Relaxed structures from a DFT study of the gas-phase protolysis InCp + HI → InI + CpH

They can include metastable forms and fragments. Learned potentials proposed many of the starting structures.

The products' complex (5 C, 6 H, 1 I and 1 In atoms, singlet), relaxed in ωB97X-D3(BJ):
13
pbc="F F F"
In 1.225 0.564 -2.194
C -0.201 -1.467 0.204
H -0.633 -2.193 0.918
C 0.831 -0.603 0.878
H 1.751 -0.984 1.326
C 0.41 0.684 0.876
H 0.934 1.541 1.303
C -0.887 0.765 0.177
H -1.445 1.69 0.02
C -1.241 -0.473 -0.241
H -2.152 -0.739 -0.78
I 1.197 3.281 -1.857
H 0.211 -2.064 -0.63
